DFT results

Crystal; Space group; System; Method; Remark; Result
MoVS3Te; P-6m2; Re substituting for Mo (next to 6 S), 1 in 6; HSE06+D3(BJ); doubtful: it includes the strain energy of another functional's geometry; substitution energy E_sub 1.35 eV
CoCu3Pt3 (11-20); R3m; 5.3 Å thick layer; PBEsol; -; vacuum work function 4.99 eV
Hf2N7Ti5; R-3m; N-site P (site 4 of 4), doped with 14.3% phosphorus; PBEsol; -; N(E) within ~0.4 eV of E_F 0.423 states/eV per atom
GaYZr2; -; (110)-oriented film, ca. 8 Å thick, in the ordered crystal's own setting, outermost Zr sites occupied by Hf; PBEsol; -; N(E) within ~0.2 eV of E_F 1.164 states/eV per atom
GaNiTa; P-6m2; -; PET-OMat-S (machine-learned potential); -; heat of formation -0.29 eV atom⁻¹
N2SU2; P-3m1; neutral N self-interstitial, simulation box of 30 atoms; r2SCAN; -; "N(E) within ~0.4 eV of E_F 0.753 states/eV per atom; spin polarization near the Fermi level 97.00 %; total spin moment m_s of the cell 21 μB; highest spin moment of any atom 1.545 μB"
Ge2NiSnSr; I4mm; neutral Sr vacancy defect, 25-atom cell, μ_i = μ_i(pure element); r2SCAN; -; ΔE_f 2.93 eV
TiTaAl2C4; C2/m; (010) surface, 6.2 Å film; LDA; doubtful: it includes the strain energy of another functional's geometry; surface energy σ 2.97 J m-2